W on Sn's site in rutile SnO2 [P42/mnm] (charge +2, no free-carrier scattering, 1e20 defects/cm³) was studied in r2SCAN + T-matrix and Boltzmann transport (remark: this method missed its lab check on dopants that give free carriers; the defect's scattering is probably a little low; the change in the bonds probably reaches beyond the atoms calculated), where its κL (⊥ c, 300 K) equals 28.6 W/m·K and its κL ∥ c at 300 K equals 40.6 W/m·K.

Within HISS, an N dangling bond (backed by two Si) with added H near the interface of SiO2 on Si3N4 (model 2) (1.2 Å into the amorphous Si3N4 from interface 2) (remark: one site in one model; a lower structure may be missing; not checked against measurements) is found to have an E_reaction (passivation, H2 reservoir) at EF = E_midgap of amorphous Si3N4, negative for exothermic of -2.41 eV.

A suspended (110)-oriented film, 0.72 nm in thickness, of Al3Sc intermetallic [#221] (5-atomic-layer slab, Al termination on both surfaces, ordered F overlayer adsorbed on the upper one at a coverage of 4.2 atoms/nm²) was studied in RPBE on rescaled r2SCAN geometries (remark: not checked against measurements), where its [E(slab + n F) − E(slab) − (n/2) E(F2)]/n without ZPE equals -4.34 eV.

Within PBEsol on rescaled r2SCAN geometries, a suspended (010)-oriented film, 1.17 nm in thickness, of nickel silicide (NiSi) [#62] (7 atomic layers thick, top surface covered by an ordered hydrogen overlayer at 3.5 atoms nm⁻²) (remark: this method missed its lab check on elements' work functions) is found to have a (Φ_top + Φ_bottom)/2 of 4.79 eV.

Within r²SCAN, an O atom (of a hydroxyl; neighbours Zn at 1.90 Å (which has 4 O), Zn at 2.05 Å (4 O); H at 1.007 Å; 1.01 Å from the defect) at interstitial H (charge -1; as a hydroxyl; nearest metals Zn at 2.3 Å, Zn at 2.4 Å, Zn at 2.5 Å, In at 2.8 Å and Zn at 3.0 Å) in amorphous indium zinc oxide with an atomic In:Zn ratio of 1:2 (remark: not checked against measurements; a learned potential made the glass; metals trap two of the electrons, and in HSE06 such forms are almost never as stable as charge +1; without the cell's charged background, about 0.2 eV higher per unit of positive charge; with the core hole its sign may differ) is found to have an initial-state O 1s core-level shift (CLS) from the mean O binding energy in the defect-free film of 0.18 eV and an O 1s BE shift (initial state only, same atom, defective minus pristine) of -0.03 eV.

Within LAK on r2SCAN geometries, a Zn atom (bonded to 4 O; 3.65 Å from the defect) at an O vacancy (charge 0; the missing O was bonded to 1 In and 3 Zn; nearest metals Zn at 1.7 Å, Zn at 1.9 Å, In at 2.2 Å, Zn at 2.4 Å and Zn at 3.1 Å) in amorphous In-Zn oxide (In:Zn = 1:3) (remark: such values missed their lab check; a learned potential made the glass; it may ionize in a larger cell) is found to have a C_Q(⁶⁷Zn) of 41.6 MHz.

a pair of neutral Ca atoms in vacuum (lowest state found, classical two-body scattering using the repulsive portion of V(R), COM collision energy) was studied in scalar-relativistic MP2 (remark: not checked against measurements; less sure, as one determinant describes the pair poorly), where its transport cross section at 100 eV equals 3.69 Å², its transport cross section at 300 eV equals 2.02 Å², its transport cross section at 1000 eV equals 0.961 Å² and its transport cross section at 3000 eV equals 0.427 Å².

the gas-phase dissociative ionization e⁻ + MoCl(NCMe)2 → Mo(NCMe)2⁺ + Cl + 2 e⁻ (NCMe: acetonitrile) was studied in ωB97M-V//ωB97X-D3(BJ) (remark: not checked against measurements), where its 0 K thermochemical threshold energy equals 8.34 eV.

The initial uptake of MoCl5 after the inhibitor p-toluidine (100 Pa; a layer with a one-molecule gap in each cell wherever it stays) on pristine W(110) compared with an amorphous Si3N4 surface carrying 4.3 NH2 and 4.3 NH groups per nm² (precursor pressure of 10 Pa) was studied in transition-state theory on optB88-vdW//r2SCAN+rVV10 (no better than guessing on published processes) (remark: r2SCAN+rVV10 missed its lab check on sticking probabilities; first steps on ideal surfaces, not a film's selectivity; one patch of a glass that a learned potential made; the slab has a lower form; this approach missed its lab check on selectivity; uptake on Si3N4 may be too high; uptake on W(110) may be too high), where its decadic logarithm of the uptake rate ratio r(W(110))/r(Si3N4) at 250 °C equals 0.0, its decadic logarithm of the uptake rate ratio r(W(110))/r(Si3N4) at 400 °C equals 0.0 and its decadic logarithm of the uptake rate ratio r(W(110))/r(Si3N4) at 550 °C equals 0.4.

In-substituted wurtzite Al0.83Sc0.17N (2.08% cation-site substitution) (σ = 0, single SQS configuration, Al39Sc8InN48) was studied in LDA (remark: not checked against measurements), where its unit-cell edge length a equals 3.167 angstrom and its cell length c equals 4.983 angstrom.

a free-standing (001) film of 2 cation layers cut from tetragonal (P42/nmc) ZrO2 (indexed on a 3.6 × 3.6 × 5.2 Å cell, with 2 H2O taken up on each face per 26 Å² cell) was studied in r2SCAN+rVV10 (remark: not checked against measurements; the film left that phase as it relaxed, and what it became depends on the search), where its interlayer spacing between cation layers 1 and 2 (numbered from the surface, averaged over both faces) equals 2.546 angstrom.

Within r²SCAN, an O atom (bonded to 2 In and 2 Zn; 2.86 Å from the defect) at an O vacancy holding one H (charge +1; as H on metal; the missing O was bonded to 3 In and 1 Ga; nearest metals Ga at 1.9 Å, In at 2.2 Å, In at 2.4 Å, In at 2.5 Å and Ga at 3.4 Å) in amorphous InGaZnO_x (In/Ga/Zn molar ratio 2/1/2) (remark: not checked against measurements; a learned potential made the glass; without the cell's charged background, about 0.2 eV higher per unit of positive charge; with the core hole its sign may differ) is found to have an initial-state O 1s core-level shift (CLS) from the mean O binding energy in the defect-free film of 0.34 eV and an O 1s BE shift (initial state only, same atom, defective minus pristine) of 0.06 eV.

Within rev-vdW-DF2//r2SCAN+rVV10, HfCl4 adsorbed on a full inhibitor layer of acetylacetone (enol) (bound by Hacac → C5H7O2* + ½ H2; 2.5 per nm²), less one molecule per cell, on clean (0001) surface of ruthenium (in-plane cell area 1.57 nm²) (remark: not checked against measurements) is found to have a molecular adsorption energy (negative if bound) of -1.28 eV.

Within RPBE//rev-vdW-DF2, the reaction Mo((CH3)3CN)2(N(CH3)2)2* → Mo((CH3)3CN)2(N(CH3)2)* + N(CH3)2* on Mo(110) precovered with 24.0 B per nm² (1.75 nm² cell) (remark: the search may have missed a lower arrangement of the layer) is found to have an activation energy from the adsorbed reactant of 0.13 eV and a transition-state energy relative to the gas-phase reactant of -0.92 eV.

Within GGA-PBEsol, the band of the antisymmetric deformation of SiH3 bonded to O (2 modes per cell) at the reacting site after the step O-H* + SiH3(NSi2H6) → O-SiH3* + disilazane on (0001)-oriented α-Al2O3 with a hydroxylated surface (15.3 bridging OH sites/nm²) (1.4 nm² per periodic cell) (remark: not checked against measurements; the product may have lower forms) is found to have an infrared intensity I⊥ (per cell, field perpendicular to the surface plane) of 1.4 km/mol.

AbC AcB-stacked antiparallel bilayer ZrSe2 (ε_biaxial = +2%, registry given bottom first, anions in caps) was studied in rev-vdW-DF2 (remark: not checked against measurements), where its VB edge position relative to E_vac on the upper side equals -5.843 eV and its conduction band edge with respect to the vacuum level above the slab equals -5.283 eV.